First-principles data

We ran r2SCAN on Hf3Zr3TaN8 (No. 166) and found that its lattice constant a is 6.373 Å and its lattice constant c is 15.69 Å.
We ran r2SCAN on Ge_{Si} (site 4 of 13) in ordered Sn0.1875Si0.8125 (No. 6) (1/26 substitution) and found that its lattice constant a is 6.927 Å, its lattice constant b is 3.981 Å, its lattice constant c is 13.15 Å, its mean distance from the doped site to its 4 nearest neighbours is 2.439 Å and its change in volume per atom is 0.381 %.
When ordered CaPtIn1.5Ga0.5 (No. 8) is calculated with r2SCAN, the lattice constant a is 10.43 Å, the lattice constant b is 4.399 Å and the lattice constant c is 7.589 Å.
When Se substituting for P (site 1 of 4) in orthorhombic SiP2 (Pnma) (1 in 32) is calculated with r²SCAN+D3(BJ), the lattice constant a is 10.05 Å, the lattice constant b is 3.471 Å, the lattice constant c is 14.00 Å, the mean distance from the doped site to its 3 nearest neighbours is 2.373 Å and the change in volume per atom is 0.289 %.
When K2As3 (No. 69) is calculated with r2SCAN, the lattice constant a is 8.758 Å, the lattice constant b is 9.821 Å and the lattice constant c is 14.85 Å.
When SnZnSSe (No. 160) is calculated with rev-vdW-DF2, the lattice constant a is 3.893 Å, the lattice constant c is 23.87 Å, the density is 4.694 g/cm³, the mean distance to the nearest neighbour is 2.505 Å and the mean spacing of the layers is 7.956 Å.
When Nb2CSe2 (No. 164) is calculated with r²SCAN+D3(BJ), the lattice constant a is 3.317 Å and the lattice constant c is 9.030 Å.
When Se_{Sb} (site 1 of 4) in ordered In0.5Ga0.5As0.375Sb0.625 (No. 8) (10% Se substitution) is calculated with r2SCAN, the lattice constant a is 17.38 Å, the lattice constant b is 8.736 Å, the lattice constant c is 6.199 Å, the mean distance from the doped site to its 4 nearest neighbours is 2.700 Å and the change in volume per atom is -0.198 %.
When Mn_{Ru} in RuCo2Al3 (No. 123) (1/4 substitution) is calculated with r2SCAN (remark: doubtful), the lattice constant a is 2.900 Å, the lattice constant c is 8.626 Å, the mean distance from the doped site to its 8 nearest neighbours is 2.601 Å and the change in volume per atom is 0.730 %.
We ran r2SCAN on Co_{Ir} in MgNbIrNi (No. 216) (1/8 substitution) and found that its lattice constant a is 6.170 Å, its mean distance from the doped site to its 8 nearest neighbours is 2.624 Å and its change in volume per atom is -0.954 %.
We ran r2SCAN on TiCu5In2 (No. 123) and found that its lattice constant a is 4.341 Å and its lattice constant c is 6.139 Å.
When Mn_{Ni} in LaSc2Ni (No. 123) (1/8 substitution) is calculated with r2SCAN, the lattice constant a is 3.255 Å, the lattice constant c is 8.630 Å, the mean distance from the doped site to its 8 nearest neighbours is 2.717 Å and the change in volume per atom is 0.060 %.
We ran r2SCAN on MoPd7 (No. 69) and found that its lattice constant a is 5.540 Å, its lattice constant b is 5.541 Å and its lattice constant c is 15.53 Å.
When Ca3MgPd8 (No. 8) is calculated with r2SCAN, the lattice constant a is 9.307 Å, the lattice constant b is 5.374 Å and the lattice constant c is 9.323 Å.
We ran r2SCAN on Ti3MoIr2 (Cmmm) and found that its lattice constant a is 4.401 Å, its lattice constant b is 13.16 Å, its lattice constant c is 3.110 Å, its density is 11.50 g/cm³, its mean distance to the nearest neighbour is 2.674 Å and its shortest distance between two atoms is 2.653 Å.
When Sn_{Si} in Ge5Si (No. 187) (1/8 substitution) is calculated with r2SCAN, the lattice constant a is 3.982 Å, the lattice constant c is 19.72 Å, the mean distance from the doped site to its 4 nearest neighbours is 2.574 Å and the change in volume per atom is 1.296 %.